DFT results

gaseous AsCl3, name: arsenic trichloride by binary-encounter-Bethe (BEB) theory on Hartree-Fock orbitals with an ωB97M-V threshold (remark: not checked against measurements) => maximum total electron-impact ionization cross section 12.3 Å², peak position of the electron-impact ionization cross section 69 eV
free-standing 2H-MoTe$_2$ monolayer with an H interstitial inside the layer by r2SCAN+rVV10 => ground-state charge for electron chemical potential at midgap 1 e
La in place of Si in the a-SiO$_2$ stack between Mo(110) electrodes, with an added 1.8 O/nm², 7.2 Å from the electrode's outer plane at interface 1, in the amorphous SiO2, at a site bonded to 4 O, 8.9×10¹³ per cm² by HSE06 (remark: one site in one model) => ΔN$_{Bader}$ of the electrode due to the defect (positive for electrons gained) 0.01, shortest bond length of the La atom, to O 2.14 Å, Q$_{Bader}$(La) 2.27 e
free-standing ($\bar{1}$01) slab of monoclinic (P21/c) HfO$_2$ with 7 cation layers, bare by one-shot HSE06 on r2SCAN+rVV10 orbitals and geometries (remark: not checked against measurements) => surface formation energy (mean of both faces) 1.47 J/m², energy above the bulk monoclinic (P21/c) polymorph 456.0 meV per cation
gas-phase silylation Pt(MeCp)(CH3)3 + Si2H6 → Pt(MeCp)(SiH3)(CH3)2 + SiH3CH3 by ωB97X-D3(BJ) => entropy of activation at 298 K and 1 bar (singlet pathway, from separated reactants) -218.7 J/(mol K), ZPE(TS) − ΣZPE(isolated reactants) for the singlet path 12.5 kJ mol⁻¹
Al(Me-amd)I2* → AlI$_2$* + Me-amd* on Al/Rh-terminated RhAl(110), Me-amd: N,N'-dimethylacetamidinate by RPBE//rev-vdW-DF2 (remark: this method puts whole depositions too far uphill; a bond is so stretched that an adsorbate may be little more than its pieces; a pose with a barely broken bond is lower) => energy of reaction with all species adsorbed separately 1.18 eV
isolated neutral Y–In diatomic system, lowest electronic state found, relative to the separate atoms by scalar-relativistic LDA (remark: not checked against measurements) => interaction potential at an internuclear distance of 0.7 Å 951.9 eV, interaction potential at an internuclear distance of 0.8 Å 569.1 eV, interaction potential at an internuclear distance of 0.9 Å 347.7 eV, interaction potential at an internuclear distance of 1 Å 220.6 eV, interaction potential at an internuclear distance of 1.1 Å 144.7 eV, interaction potential at an internuclear distance of 1.2 Å 97.02 eV
Mo atom occupying an Ru site in amorphous Ru$_{50}$Ta$_{50}$, mean over sites by r²SCAN (remark: not checked against measurements; a learned potential made the glass; only 2 sites gave a value; sites were chosen for an easy hop of the host's atom) => binding energy with an adjacent ruthenium vacancy, positive when binding is favorable -0.11 eV, E$_m$ into a neighbouring V_Ru 0.46 eV
reaction BN(C(CH3)(NCH(CH3)2))(CH(CH3)2)* → iPr-amd* + B* on Cu(111), iPr-amd: N,N'-diisopropylacetamidinate by RPBE//rev-vdW-DF2 (remark: not checked against measurements) => energy of reaction with all species adsorbed separately 2.27 eV
CH$_2$NHC_ads on nickel (111) by optB88-vdW//rev-vdW-DF2 (remark: the same calculation in rev-vdW-DF2 missed its lab check) => E$_{form}$ (ref. CH$_4$(g), NH$_3$(g), H$_2$(g)) 2.79 eV
2H-molybdenum diselenide (space group P6$_3$/mmc), ruthenium on the molybdenum site by r2SCAN+rVV10 => Bader charge on Ru for defect charge state q = +2 0.35 e, Bader charge on Ru for defect charge state q = +1 0.36 e, Bader charge on Ru for defect charge state q = 0 0.33 e, Bader charge on Ru for defect charge state q = -1 0.35 e
rutile MgF2 (space group P42/mnm), interstitial P, with the pure elements as reservoirs by HSE06 (remark: a lower state may be missing; an unsure finite-size correction; not checked against measurements) => defect formation energy ΔH$_D$,q (q = +5, E$_F$ = E$_V$) -12.27 eV
α-aluminum oxide, V$_{\mathrm{Al}}$-mediated Zn$_{\mathrm{Al}}$ diffusion, path: the lowest for long-range travel along one line, charge -4 by PBEsol (remark: the pair may not be bound; a rival form or path lies close; not checked against measurements) => lowest principal value of the elastic dipole difference, saddle point minus orientation-averaged ground state (positive = expansive) -0.8 eV, intermediate principal component of the activation elastic dipole, saddle point minus orientation-averaged ground state (positive if it expands the crystal) 3.3 eV, max. principal value of the migration dipole tensor, transition state minus orientational average of the ground state (> 0 for expansion) 16.3 eV
a-Si$_3$N$_4$ with 4.3 NH$_2$/nm² and 4.3 NH/nm², reaction N-H* + MoCl5 → N-MoCl4* + HCl at a full inhibitor layer of dichlorodimethylsilane (bound by SiMe2Cl2 + H* → SiC2H6Cl* + HCl; 2.6 per nm²), 1.16 nm² cell by r2SCAN+rVV10 (remark: not checked against measurements; its edge-sharing tetrahedra may be unusually reactive; one patch of a glass that a learned potential made; the slab has a lower form) => overall reaction energy, separated reactants to separated products -0.14 eV
MoO(N(CH$_3$)$_2$)/Mo(321) by rev-vdW-DF2 (remark: this method missed its lab check) => ΔE$_f$ (vs. Mo(s), CH$_4$(g), NH$_3$(g), H$_2$O(g), H$_2$(g)) -0.99 eV
WOCl$_3$* → WOCl$_2$* + Cl* on the Si-terminated tetragonal WSi$_2$(112) surface by harmonic transition-state theory on r2SCAN+rVV10//rev-vdW-DF2 (remark: the same calculation in rev-vdW-DF2 missed its lab check on barriers) => log10 of the reverse rate constant in s⁻¹ at 300 °C, per site at unit coverages 3.3
reaction Al(acac)(CH3)* → Al(CH3)* + acac* on Al-terminated θ-CuAl2(001), acac: acetylacetonate by RPBE//rev-vdW-DF2 (remark: the surface itself rearranges) => activation energy from the adsorbed reactant 1.35 eV
reaction Ir(MeCp)(chd)* → Ir(cyclo[CH2CHCHCHCHCH])(MeCp)* + H* on Ir(111), chd: 1,3-cyclohexadiene by rev-vdW-DF2 (remark: this method missed its lab check) => activation energy from the adsorbed reactant 0.49 eV, transition-state level on the energy profile, with the gas-phase reactant as zero -0.69 eV
otherwise clean Ge(001)-(2×1) surface, reaction SiCl2* → SiCl* + Cl* (decomposition of an adsorbed fragment; the group's Cl moves to a surface Ge atom that is bonded to its site) bridging neighbouring atoms of two dimers in one row (Ge and Ge), 2.56 nm² cell by HSE06-D3(BJ)//r2SCAN+rVV10 (remark: not checked against measurements) => energy change of the reaction 0.02 eV
gaseous CH3CH2CH2CH2CH3, 10 Pa in 100 Pa of N2 by unimolecular rate theory on PBE0-D3(BJ) (remark: the same calculation in ωB97M-V missed its lab check on main-group rates; faster routes may be missing) => log10 of the upper limit to the total single-step unimolecular decomposition rate in s⁻¹ at 100 °C -28.5, log10 of the upper limit to the total single-step unimolecular decomposition rate in s⁻¹ at 200 °C -18.0, log10 of the upper limit to the total single-step unimolecular decomposition rate in s⁻¹ at 300 °C -11.2, log10 of the upper limit to the total single-step unimolecular decomposition rate in s⁻¹ at 400 °C -6.4, lower-limit temperature for total one-step unimolecular decomposition at 0.01 s⁻¹ 530 °C
the aqueous oxidation of the Si-Si bond of Si(SiH3)2(OH)-SiH3 (a cluster model of silicon) by ClO⁻, 3 further explicit waters, etchant at 1 mol/L, multistep oxidation by PBE0-D3(BJ)/SMD//B3LYP-D4 (remark: this method missed its lab check) => ΔG‡ at 25 °C (maximum rise in G from the reactants or any prior minimum) 40.5 kJ mol⁻¹, lg(k/s⁻¹) per bond from Eyring theory at 25 °C and c(etchant) = 1 mol/L 5.7
hydroxylated monoclinic ZrO2(-111), with 4.5 bridging OH per nm², reaction O-H* + HfCl4 → O-HfCl3* + HCl (first ligand exchange), 1.33 nm² cell by transition-state theory on r2SCAN+rVV10 (remark: this method missed its lab check on barriers; a more strongly bound state lies off this path; the products lie above the transition state) => lg(k/s⁻¹), adsorbed state → TS, at 100 °C 0.5, lg(k/s⁻¹), adsorbed state → TS, at 200 °C 3.0, lg(k/s⁻¹), adsorbed state → TS, at 300 °C 4.6, lg(k/s⁻¹), adsorbed state → TS, at 400 °C 5.7
Si–H bond breaking by F⁻ attack on SiH(GeH$_3$)$_2$-H in water (cluster model for SiGe), 3 further explicit waters, etchant at 1 mol/L, associative path by r2SCAN-D4/SMD//B3LYP-D4 (remark: this method missed its lab check) => ΔG‡ at 25 °C (maximum rise in G from the reactants or any prior minimum) 104.2 kJ mol⁻¹, lg(k/s⁻¹) per bond from Eyring theory at 25 °C and c(etchant) = 1 mol/L -5.5
initially bare InP(110), after adsorbing 2.0 HF per nm², 1.47 nm² cell by r2SCAN+rVV10 (remark: a rebuilt layer, which a real surface needn't reach; from a provisional projection) => mean ICOHP per H-P bond, added H with 1 P neighbors -6.49 eV, average H–P ICOBI of added H atoms coordinated to 1 P 0.97